Compound	Functional	Remark	Thermochemical threshold energy at 0 K [eV]
gas-phase dissociative ionization e⁻ + InH2(OEt) → InH2 + OEt⁺ (rearranged) + 2 e⁻	B2GP-PLYP-D3(BJ)//ωB97X-D3(BJ)	not checked against measurements	9.67